DFT results

At the DFT-PBEsol level, Ta substituting for Zr in ZrO2 (P42/nmc) (12.5% Ta) (remark: doubtful) shows a maximum spin magnetic moment on a single atom of 0.533 Bohr magnetons.
According to DFT-PBEsol, the (0001) surface of Gd2O3 (R-3c) (10.1 Å film) has a maximum spin magnetic moment on a single atom of 6.781 Bohr magnetons.